formula  case  functional  length of the Mo–O(H) bond [Å]  shortest molybdenum–water bond length [Å]  longest Mo–water bond distance [Å]
[Mo(OH)(H2O)5]2+ cation in aqueous media  quartet state, octahedral geometry  B3LYP-D4/C-PCM with no outer waters  1.993  2.157  2.222